Q: What does SevenNet-0 (machine-learned potential) give for the (11-20) surface of AgGaO2 (P3m1) (9.4 Å film)?
A: The surface energy σ is 0.02 J m⁻².

Q: What does GGA-PBE give for a (001)-oriented surface of rock-salt lead sulfide (15.0 Å film)?
A: The surface energy σ is 0.19 J m⁻².

Task: estimate the PET-OMAD-S (machine-learned potential) result for the (110) surface of zinc-blende CdTe (F-43m) (13.9 Å film).
Answer: surface energy σ 0.26 J m⁻²

Q: What does GGA-PBEsol give for a (001)-oriented surface of magnesium oxide (8.3 Å film) (remark: doubtful: it includes the strain energy of another functional's geometry)?
A: The surface energy σ is 0.95 J m⁻².
When the (001) surface of MgO (Fm-3m) is measured, the surface energy is 1.15 J/m² (rock-salt, (001) face).

Q: What does r²SCAN give for a (11-20)-oriented surface of WSiC$_{2}$ (R3m) (9.3 Å film) (remark: doubtful: it includes the strain energy of another functional's geometry)?
A: The surface energy σ is 2.06 J m⁻².

Task: estimate the GGA-PBEsol result for a (10-10)-oriented surface of zirconium nitride (P6$_{3}$/mmc) (11.0 Å film).
Answer: surface energy σ 1.78 J m⁻²

Task: estimate the PET-MAD-S 1.6 (machine-learned potential) result for a (11-20)-oriented surface of ordered Ga$_{0.6}$Al$_{0.4}$As$_{0.8}$Sb$_{0.2}$ (R3m) (8.2 Å film).
Answer: surface energy σ 0.66 J m⁻²

Q: What does rigid-ion Morse (force field) give for a (010)-oriented surface of ordered Mg$_{0.25}$Zn$_{0.75}$O (Cm) (8.1 Å film)?
A: The surface energy σ is 1.27 J m⁻².

Task: estimate the LDA result for a (010)-oriented surface of PdAuSn$_{8}$ (C222) (17.6 Å film) (remark: doubtful: it includes the strain energy of another functional's geometry).
Answer: surface energy σ 0.46 J m⁻²

Task: estimate the GGA-PBEsol result for a (100)-oriented surface of epsilon-Ag$_{3}$Sn (9.6 Å film).
Answer: surface energy σ 0.75 J m⁻²

Q: What does GGA-PBE give for a (11-20)-oriented surface of MgZn$_{2}$Te$_{3}$ (P3m1) (4.4 Å film)?
A: The surface energy σ is 0.20 J m⁻².

Task: estimate the GGA-PBEsol result for a (110)-oriented surface of CsCl-type TiRu (8.6 Å film).
Answer: surface energy σ 2.82 J m⁻²

Task: estimate the MACE-MPA-0 (machine-learned potential) result for a (11-20)-oriented surface of ferroelectric lithium tantalate (R3c) (10.3 Å film).
Answer: surface energy σ 1.15 J m⁻²

Q: What does r²SCAN give for the (0001) surface of beta-Sn3N4 (P63/m) (8.6 Å film)?
A: The surface energy σ is 1.84 J m⁻².

Q: What does GGA-PBEsol give for the (0001) surface of EuCd2As2 (P-3m1) (7.1 Å film)?
A: The surface energy σ is 0.54 J m⁻².

Task: estimate the GGA-PBEsol result for the (11-20) surface of Ga2CO (R3m) (9.9 Å film) (remark: doubtful: the cells may differ in a second way, such as a distortion that only some of them made, so their differences needn't come from the stated change).
Answer: surface energy σ 1.25 J m⁻²

Q: What does GGA-PBE give for the (010) surface of FeB-type LaSi (Pnma) (4.0 Å film) (remark: doubtful: it includes the strain energy of another functional's geometry)?
A: The surface energy σ is 0.86 J m⁻².

Task: estimate the GGA-PBEsol result for the (110) surface of V2CrFe (P4/mmm) (4.0 Å film) (remark: doubtful).
Answer: surface energy σ 3.11 J m⁻²

Q: What does MACE-MPA-0 (machine-learned potential) give for the (11-20) surface of rhombohedral Bi (R-3m) (4.6 Å film)?
A: The surface energy σ is 0.24 J m⁻².
In experiments on Bi (phase not stated), the mean surface energy is 0.55 J/m² (523 K).

Q: What does GGA-PBEsol give for a (001)-oriented surface of β-iron tetraphosphide (C2/c) (19.2 Å film) (remark: doubtful)?
A: The surface energy σ is 1.07 J m⁻².

Q: What does r²SCAN give for a (11-20)-oriented surface of SrZnAlSi$_{2}$ (P3m1) (8.3 Å film) (remark: doubtful: it includes the strain energy of another functional's geometry)?
A: The surface energy σ is 0.87 J m⁻².

Q: What does PET-OMAD-S (machine-learned potential) give for a (111)-oriented surface of body-centered cubic gold (16.2 Å film)?
A: The surface energy σ is 1.20 J m⁻².
As measured, Au (Fm-3m) has a mean surface energy of 1.37 J/m² (measurement temperature uncertain).

Q: What does CHGNet 0.3.0 (machine-learned potential) give for the (001) surface of rutile HfO2 (P42/mnm) (8.0 Å film)?
A: The surface energy σ is 1.66 J m⁻².

Task: estimate the SevenNet-0 (machine-learned potential) result for the (010) surface of TiCrO4 (Cmmm) (13.0 Å film).
Answer: surface energy σ 0.31 J m⁻²